DFT results

According to RPA@r²SCAN, CaPdGaGe (R3m) has a ΔEf of -0.55 eV atom⁻¹.

According to r2SCAN meta-GGA, CsGeI₂Br (Pmmm) has a V/N of 39.4 Å³ per atom.

According to DFT (PBEsol), BeMnTe2 (I-42d) (remark: not the ground state) has a maximum local spin moment of 4.225 μ_B.

At the revM11 level, SZO (Cmcm) (at 2.5 GPa) shows a theoretical direct band gap of 10.91 eV.

According to r²SCAN+rVV10, MnMoSe₃Te (Pm) (remark: doubtful) has a theoretical bandgap of 0.00 eV.

According to r2SCAN meta-GGA, Mg₂AgAlTe₄ (I-42m) has a theoretical bandgap of 2.30 eV.

According to DFT (PBEsol), Zr₃O (P6₃22) has an elastic stiffness constant C33 of 243.6 GPa, an elastic stiffness constant C44 of 78.76 GPa, a Poisson's ratio (Voigt–Reuss–Hill average) of 0.307, a polycrystalline longitudinal sound velocity of 5.750 km s⁻¹, a transverse acoustic velocity vT in polycrystalline form of 3.035 km s⁻¹ and a θD^el of 389.8 K.

At the LAK level, CaSnF₆ (Fm-3m) shows a theoretical direct band gap of 6.571 eV.

According to HSE06 hybrid DFT, GeSc₂Te₄ (I-4) has an electron effective mass of 0.72 mₑ.

At the r2SCAN meta-GGA level, TiNbN (P4/nmm) shows a bulk modulus of 229 GPa.

According to optB86b-vdW, Ag₄PbGeS₆ (Cm) (at 8 GPa) has a DOS near EF (about ±0.4 eV) of 0.260 states/eV per atom.

According to r2SCAN meta-GGA, Ga₈AsP₃Sb₄ (C2) (lattice fixed to that of Al₈AsP₃Sb₄) has a mean nearest-neighbor separation of 2.464 Å and an average distance from the Ga site to its 4 nearest neighbors of 2.535 Å.

At the r2SCAN meta-GGA level, ErZnSn (P6₃/mmc) shows a theoretical bandgap of 0.00 eV.

At the HSE06 hybrid DFT level, NaAlS₂ (R3m) shows a V/N of 19.5 Å³ per atom.

According to MGGAC, PbTiAs2O8 (C2/m) (+4.5% biaxial strain in the (010) plane) has an electron effective mass of 1.61 mₑ.

At the PET-OMat-S (machine-learned potential) level, MnFe₈Pd₂Ni (Pmm2) shows a minimum optical phonon frequency ω_min at the Γ point (imaginary modes negative) of 83.07 cm⁻¹.